Computed values

## hydroxylated (101) face of α-cristobalite (SiO2) bearing 4.9 Q³ silanols per nm², etch step (*NH)2(*O)SiF + HF(g) + NH3(g) → (*NH)2SiF2 + *OH + NH3(g) (HF breaking the Si-O back bond, with NH3 as the proton's relay; NH in place of two of the site's O neighbours), A_cell = 1.63 nm²
r²SCAN+rVV10 results
remark: this method missed its lab check on barriers; a better way to the gas may need less; a higher saddle may lie on the way; a proton is already shared or passed in the adsorbed state; the products lie above the transition state; the saddle covers only a later part of the step
overall activation barrier including desorption (largest uphill energy difference from any state to a later one): 1.81 eV